DFT results

- S2Se4Sn2Ta (C2/m): r2SCAN+D3(BJ) mean spacing of the layers 6.041 Å
- CdS3Zn2 (R3m): HSE06 theoretical smallest direct gap 2.627 eV
- NbMoCo8Al2 (P3m1), neutral Mo-on-Al antisite (next to 3 Al, 12 Co and 1 Mo), 36-atom cell: r2SCAN+rVV10 density of states within about 0.4 eV of the Fermi level 0.955 states/eV per atom, spin polarisation near the Fermi level -39.69 %, largest spin moment on one atom 1.843 μB
- AlB2-type NbB2 (P6/mmm): WC density of states within about 0.4 eV of the Fermi level 0.350 states/eV per atom